Computed values

compound & space group & system & lab value & theory & remark & result \\
\hline
Ru$_2$Pt$_2$NiAl$_5$ & P4/mmm & neutral ruthenium vacancy, 40-site supercell & - & r2SCAN & - & average outward breathing displacement of the defect's nearest neighbours 0.005 Å; maximum host-atom displacement 0.056 Å \\
CsSbF$_4$ (cesium tetrafluoroantimonate(III)) & C2 & - & - & mBEEF & doubtful: it includes the strain energy of another functional's geometry & formation energy from the elements -2.74 eV/atom \\
GeSi$_7$ & P$\bar{4}$m2 & neutral germanium self-interstitial, 64-site supercell & - & r2SCAN & - & calculated widest band gap in the vicinity of the Fermi level 0.705 eV; calculated HOMO-LUMO gap 0.000 eV \\
Ba$_2$ZnAsSb & P2$_1$/m & - & - & SevenNet-0 (machine-learned potential) & - & bulk elastic modulus 27 GPa \\
Y5Si3 & P63/mcm & Sb substituting for Si, 1 in 12 & - & PET-OMat-S (machine-learned potential) & - & substitutional energy -0.59 eV \\
InAl$_8$ & I4/mmm & (0 0 1) slab, film 6.0 angstroms in thickness & - & r2SCAN & - & γ$_{surf}$ 0.93 J/m2 \\
Ba3Mn3Zn3Se8S & P1 & middle pair & - & HSE06 & not the ground state & calculated widest band gap in the vicinity of the Fermi level 2.113 eV; calculated HOMO-LUMO gap 2.113 eV; total magnetic moment per cell 30 Bohr magnetons; largest local spin magnetic moment μ$_{spin}$ 4.671 Bohr magnetons; pairwise interaction energy ΔE$_{int}$ (positive = repulsive) -0.006 eV \\
wakefieldite (yttrium orthovanadate) & - & vanadium-site lead, on 1 of 6 sublattice sites & undoped YVO4 (I41/amd): band gap = 3.8 eV & HSE06 & doubtful & calculated widest band gap in the vicinity of the Fermi level 3.882 eV; total magnetic moment per cell 1 Bohr magnetons; largest local spin magnetic moment μ$_{spin}$ 0.200 Bohr magnetons \\
CsKSnF$_6$ & P3m1 & - & - & PBEsol & - & density 4.254 g/cm^3; mean nearest-neighbor separation 2.194 Å; length of lattice vector a 6.126 Å; c 4.861 Å; avg. distance from K to its 12 NNs 3.092 Å; avg. distance from Cs to its 12 NNs 3.081 Å \\
MgSn$_2$O$_3$ & Pmmn & neutral oxygen vacancy (2-fold site), 24 atoms per supercell, pure elements as reference & - & r²SCAN+D3(BJ) & - & formation enthalpy 5.29 eV \\
Hf$_2$CSi & P6$_3$/mmc & - & - & PBEsol & - & formation energy from the elements -0.86 eV/atom \\
antifluorite Rb2O & Fm-3m & (110) surface, 4.7 Å film & - & PET-OMat-S (machine-learned potential) & - & γ$_{surf}$ 0.16 J/m2 \\
La2Pd4Sb3As & P-4m2 & neutral Pd vacancy (site 2 of 3), 30-atom cell & - & PBEsol+DMFT & - & largest persistent d-electron local moment in the paramagnet 0.015 Bohr magnetons; largest instantaneous d-shell magnetic moment 0.744 Bohr magnetons \\
Rh$_2$Pt & I4/mmm & (1 1 0) slab, film 9.5 angstroms in thickness & - & rev-vdW-DF2 & - & work function Φ 5.58 eV \\
MgZn4S4Se & Imm2 & - & - & r²SCAN+SOC & - & orientationally averaged effective hole mass (harmonic average) 0.525 m₀ \\
Rh$_6$CoCuGa$_8$ & I4/mmm & - & - & r2SCAN & - & cell volume per atom 13.3 Å³ per atom \\
RbCuFCl2 & I4/mcm & - & - & HSE12s & - & N(E) within ~0.2 eV of E$_F$ 0.161 states/eV per atom \\
TeSe$_2$ & - & selenium-site phosphorus in a sheet, on 1 of 24 sublattice sites & - & PBEsol & - & length of lattice vector a 3.869 Å; cell parameter along the b axis 5.144 Å; geometric thickness (center to center of the outermost atoms) 2.110 Å; ⟨d$_{NN}$⟩ (dopant site, 2-fold coordination) 2.432 Å; change in the in-plane area per atom -0.574 % \\
Ni$_3$Fe & P6$_3$/mmc & iron-site ruthenium, on 1 of 6 sublattice sites & - & r2SCAN & - & N(E) within ~0.4 eV of E$_F$ 0.704 states/eV per atom; electron spin polarization in an energy window around E$_F$ -56.87 %; total magnetic moment per cell 30.55 Bohr magnetons; largest local spin magnetic moment μ$_{spin}$ 3.216 Bohr magnetons \\
Fe4Ir2GaGe & P-4m2 & neutral Fe vacancy (site 1 of 3), 32-atom cell & - & PBEsol & - & N(E) within ~0.4 eV of E$_F$ 0.723 states/eV per atom; electron spin polarization in an energy window around E$_F$ -27.26 %; total magnetic moment per cell 35.87 Bohr magnetons; largest local spin magnetic moment μ$_{spin}$ 2.791 Bohr magnetons \\
2H-tungsten disulfide & P6$_3$/mmc & tungsten-site cadmium, on 1 of 8 sublattice sites & - & r²SCAN+D3(BJ) & - & length of lattice vector a 3.233 Å; c 12.29 Å; ⟨d$_{NN}$⟩ (dopant site, 6-fold coordination) 2.556 Å; relative variation of the volume per atom 3.170 % \\
Nb$_2$MoSi$_2$ & P4/mbm & - & - & PET-OMat-S (machine-learned potential) & - & bulk elastic modulus 200 GPa \\
A15 Nb$_3$Ir & - & iridium-site rhenium, on 1 of 8 sublattice sites & - & r2SCAN & doubtful & substitutional energy 1.04 eV \\
Pt$_4$Ag$_2$Se$_5$S & Cm & - & - & PET-OMat-S+D3(BJ) (machine-learned potential) & - & cell volume per atom 19.6 Å³ per atom \\
GaAl$_6$As$_6$Sb & Cm & neutral arsenic vacancy (site 3 of 6), 42-site supercell & - & sX-LDA & - & calculated widest band gap in the vicinity of the Fermi level 0.321 eV; total magnetic moment per cell 1 Bohr magnetons; largest local spin magnetic moment μ$_{spin}$ 0.058 Bohr magnetons \\
Ti$_2$Al$_3$ & I4/mmm & (1 0 0) slab, film 7.0 angstroms in thickness & - & PBEsol & - & calculated bandgap 0.00 eV \\
CoCrP$_2$ & P2$_1$/m & (0 1 0) slab, film 10.7 angstroms in thickness & - & PBEsol & - & magnetization M 0.13 μ_B/atom \\
TiAl3-type Pd$_3$In & I4/mmm & indium-site lead, on 1 of 8 sublattice sites & - & HSE06 & - & N(E) within ~0.4 eV of E$_F$ 0.284 states/eV per atom \\
Cs2CuMnI3Cl3 & Fmm2 & - & - & PBEsol & doubtful: the gap is so narrow that the bands may be inverted & orientationally averaged effective hole mass (harmonic average) 0.316 m₀ \\
Mg$_6$PtAg$_2$ & P$\bar{3}$m1 & - & - & EAM (force field) & - & C11 117.0 GPa; C12 53.35 GPa; C13 31.41 GPa; C33 100.7 GPa; C44 14.85 GPa \\
MnFeS$_2$ & P$\bar{4}$m2 & - & - & MACE-MPA-0 (machine-learned potential) & doubtful: it includes the strain energy of another functional's geometry & formation energy from the elements -0.46 eV/atom \\
VWMoGe$_6$ & Fmm2 & (1 0 0) slab, film 7.0 angstroms in thickness & - & r²SCAN+rVV10 & doubtful: it includes the strain energy of another functional's geometry & γ$_{surf}$ 1.91 J/m2 \\